DFT results

r2SCAN+rVV10 predicts that the (110) surface of Ba2Al2S5 (C2/c) (ending in BaAl over 2 S, from the bulk band edges) has an IP of 4.74 eV.